Zr2IrGa3 (Cm) was studied in r2SCAN, where its unscreened plasma energy of free electrons equals 3.11 eV, its least unscreened plasma energy over polarisations equals 2.75 eV, its lowest plasmon equals 16.98 eV, its sunlight absorbed by an opaque piece equals 45 %, its daylight through a 10 nm film equals 24 % and its width of hyperbolic range equals 0.00 eV.
Within r2SCAN, MnIr₇ (Fm-3m, cubic) is found to have a field gradient Vzz (Mn) of -1.71 ×10²¹ V/m², a field gradient's asymmetry (Mn) of 0.00, a quadrupole coupling size (Mn) of 13.7 MHz and a highest NQR line (Mn) of 4.10 MHz.
Within r2SCAN, Sr₃Cu₄Zn₄ (C2/m, monoclinic) is found to have an absorption of a small sphere in water (400 to 700 nm) of 30 μm²/μm³ and an absorption of a small sphere in water (700 to 1350 nm) of 4.2 μm²/μm³.
YbMn₂Sb₂ (P-3m1, trigonal) was studied in r2SCAN+rVV10, where its absorption of a small sphere in water (400 to 700 nm) equals 8.7 μm²/μm³ and its absorption of a small sphere in water (700 to 1350 nm) equals 2.8 μm²/μm³.